Simulation summary

compound	symmetry	case	method	remark	surface energy per unit area [J m-2]
La2YGa3Al2O12(110)	I41/acd, tetragonal	-	DFT-r2SCAN	-	1.39
Y2BiTe4(010)	Imma, orthorhombic	-	r²SCAN+rVV10	-	0.43
Pt4SnGe3Te4(10-11)	R3, rhombohedral	-	r²SCAN+rVV10	-	1.01
NbSi2P4(0001)	R3m, rhombohedral	-	r²SCAN+rVV10	-	0.17
PtPHSe	Pc	(110) surface	DFT-r2SCAN	may be polar	0.65
Cs2ZnSnS4(11-1)	C2/c, monoclinic	-	r²SCAN+rVV10	-	0.34
sulvanite Cu3NbTe4	P-43m	(111) surface	DFT-r2SCAN	may be polar	0.57
Cs2SnCl4(103)	I4/mmm, tetragonal	-	r²SCAN+rVV10	perhaps lowered by a distortion	0.18